{"compound": "SiH3(NMe2) adsorbed on AlN(10-10), with one NH2 on each top Al and one H on each top N", "system": "coverage 1.08 per nm², intact", "method": "HSE06-D3//r2SCAN+rVV10", "remark": "not checked against measurements", "E_ad (negative values indicate attraction to the surface) [eV]": -0.52}
{"compound": "amorphous phase of LaAlO3", "system": "reaction La-O + H2 → La-H + H-O of one molecule with one La-O bond, at one 2.79 Å bond picked for a low transition state, with the attacked La bonded to 6 O, and the leaving O to 4 La at angles of 87°, 127° and 130° to the bond", "method": "r2SCAN on r2SCAN+rVV10 geometries", "remark": "not checked against measurements; a learned potential made the glass; the search is unsure in glasses with a metal", "energy of the pre-reaction complex relative to the gas-phase molecule and the bare glass [eV]": 0.10}